DFT results

the reaction Al(CH3CH(CH2)CH3)2(iPr-amd)* → Al(CH3CH(CH2)CH3)2* + iPr-amd* on Al-terminated Ni2Al3(10-11) (iPr-amd: N,N'-diisopropylacetamidinate) was studied in rev-vdW-DF2 (remark: the barrier may be far too high, as the path may not begin at the reactant's lowest pose), where its aluminum-nitrogen distance in the activated complex (bond being broken) equals 2.52 Å, its magnitude of the TS imaginary frequency with the slab atoms held fixed equals 70 cm-1, its net charge on the adsorbate at the saddle point (Bader partitioning) equals -1.03 e and its ZPE correction to E_a,fwd equals 0.03 eV.

Within rev-vdW-DF2, the reaction AlH3(N(CH3)3)* → AlH3* + N(CH3)3* on Al/Ni-terminated NiAl(110) precovered with 3.0 Me-amd per nm² (1.64 nm² cell, Me-amd: N,N'-dimethylacetamidinate) (remark: getting through the layer probably has a higher barrier) is found to have an aluminum-nitrogen distance in the activated complex (bond being broken) of 2.68 Å, a magnitude of the TS imaginary frequency with the slab atoms held fixed of 36 cm-1, a net charge on the adsorbate at the saddle point (Bader partitioning) of 0.27 e and a ZPE correction to E_a,fwd of 0.01 eV.